ordered PbSnSe0.5Te1.5 in P1, triclinic, Sb-on-Se substitution, 1 out of 4; DFT (PBEsol); ΔE_sub: 1.20 eV
wolframite-type ScNbO4 in P2/c, Au substituting for Sc, 1 in 4; r2SCAN meta-GGA; ΔE_sub: 11.28 eV
Au5Sn intermetallic in R32, rhombohedral, Ir-on-Au substitution (next to 10 Au and 2 Sn), 1 out of 20; r2SCAN+rVV10 (remark: doubtful: it includes the strain energy of another functional's geometry); ΔE_sub: 1.02 eV
zincblende BeSe, Si-on-Be substitution, 1 out of 27; TM (remark: doubtful: it includes the strain energy of another functional's geometry); ΔE_sub: 4.20 eV
In5GaP4Sb2 in Cm, Mg substituting for In (site 2 of 5), 1 in 15; r2SCAN+SOC; ΔE_sub: -0.13 eV
O1 Sr2 Te1 in Cmcm, orthorhombic, Sb-on-Te substitution, 1 out of 8; TM (remark: doubtful: it includes the strain energy of another functional's geometry); ΔE_sub: 2.21 eV
ordered Hg0.5Zn0.5C2N2S2 in P1, triclinic, As-on-S substitution, 1 out of 8; r2SCAN meta-GGA; ΔE_sub: 1.47 eV
zirconium titanium nitride Zr5TiN6 in C2/m, monoclinic, Nb-on-Zr substitution (site 1 of 3), 1 out of 15; DFT (PBEsol) (remark: doubtful); ΔE_sub: 1.40 eV
M-type LuTaO4 in C2/c, monoclinic, Cr-on-Lu substitution, 1 out of 4; DFT (PBEsol); ΔE_sub: 6.04 eV
Au1 La2 Li1 O2 Se2 in P-4m2, tetragonal, Cd-on-Li substitution, 1 out of 4; DFT (PBEsol); ΔE_sub: 2.69 eV
ordered TiPtCuIn0.5Al0.5 in P-4m2, tetragonal, W-on-Ti substitution (14-fold site), 1 out of 8; r2SCAN meta-GGA; ΔE_sub: 2.69 eV
As1 S2 Sb2 in C2/m, monoclinic, Mn-on-Sb substitution (3-fold site), 1 out of 12; r2SCAN+rVV10 (remark: doubtful: it includes the strain energy of another functional's geometry); ΔE_sub: 0.13 eV
γ-Ti3O5, Cu-on-Ti substitution (site 2 of 2), 1 out of 12; DFT (PBEsol); ΔE_sub: 3.64 eV
Ti3NbRu3Co intermetallic in Amm2, orthorhombic, Mn-on-Co substitution, 1 out of 4; r2SCAN meta-GGA (remark: doubtful); ΔE_sub: 0.21 eV
tantalum silicide TaSi2 in P3112, trigonal, Ir-on-Si substitution, 1 out of 18; vdW-DF-cx (remark: doubtful: it includes the strain energy of another functional's geometry); ΔE_sub: 1.15 eV
Na2LiTlCl6 in R3, Pb substituting for Na (site 1 of 2), 1 in 6; PBEsol+D3(BJ) (remark: doubtful: it includes the strain energy of another functional's geometry); ΔE_sub: 1.86 eV
thorium antimonide Th3Sb4 in I-43d, cubic, Ge-on-Sb substitution, 1 out of 16; N12; ΔE_sub: 0.63 eV
bismuth indium manganese oxide BiInMn2O6 in R3, rhombohedral, Sb-on-Bi substitution, 1 out of 4; r2SCAN-L (remark: doubtful: it includes the strain energy of another functional's geometry); ΔE_sub: 1.18 eV
AuAl in P-31m, Tl substituting for Al, 1 in 18; r2SCAN meta-GGA; ΔE_sub: 1.67 eV
gadolinium titanium oxide Gd2Ti2O7 in Fd-3m, cubic, vanadium-on-Ti substitution, 1 out of 8; r2SCAN meta-GGA; ΔE_sub: 2.29 eV
In5AlAs3Sb3 in Pm, Pb substituting for In (site 4 of 5), 1 in 10; r2SCAN meta-GGA (remark: doubtful); ΔE_sub: 1.11 eV
Al1 Ga4 N2 P3 in R3m, rhombohedral, Ge-on-Ga substitution (site 3 of 4), 1 out of 12; HSE06 hybrid DFT; ΔE_sub: 1.70 eV
titanium nickel gallium nitride Ti4NiGaN2 in P-6m2, hexagonal, Cd-on-Ga substitution, 1 out of 4; r2SCAN meta-GGA; ΔE_sub: 1.36 eV
MgPd2Ga intermetallic in P63/mmc, hexagonal, Sn-on-Ga substitution, 1 out of 8; PET-OMAD-S (machine-learned potential); ΔE_sub: 0.25 eV